DFT results

r2SCAN run on low-density amorphous InGaZnO4 (4.75 g/cm³), O atom (bonded to 3 In and 1 Ga; 2.75 Å from the defect) at an O vacancy holding one H (charge +1; as H on metal; the missing O was bonded to 3 In; nearest metals In at 2.0 Å, In at 2.2 Å, In at 2.3 Å, Ga at 3.2 Å and Zn at 3.6 Å) (remark: such values missed their lab check; a learned potential made the glass) finished: quadrupole coupling C_Q of ¹⁷O = -0.60 MHz, field-gradient asymmetry η = 0.77
HSE06 on r2SCAN geometries run on amorphous 1:3:2 indium-gallium-zinc oxide, O atom (bonded to 1 In, 1 Ga and 2 Zn; 3.75 Å from the defect) at interstitial H (charge +1; as a hydroxyl; nearest metals Ga at 2.4 Å, Zn at 2.5 Å, Zn at 2.8 Å, Zn at 2.9 Å and Zn at 2.9 Å) (remark: such values missed their lab check; a learned potential made the glass) finished: quadrupole coupling C_Q of ¹⁷O = 2.95 MHz